Computed values

Mo2VWS8 [P-6m2] by PBE+D3(BJ) => average volume per atom 17.1 A^3/atom
CaMgFeH6 [F-43m], (110) biaxial strain, ε = -1.5% by LDA => average volume per atom 7.7 A^3/atom